Calculated properties

formula; symmetry; case; theory; DOS within ~0.4 eV of EF [states/eV per atom]; spin polarization P close to the Fermi level [%]; total spin magnetic moment of the cell [μB]; maximum spin magnetic moment on a single atom [μB]
MnCo7; Fm-3m, cubic; neutral Co on the Mn site (Co_Mn), 32-atom host supercell; DFT (r2SCAN); 0.664; -57.81; 62.93; 3.437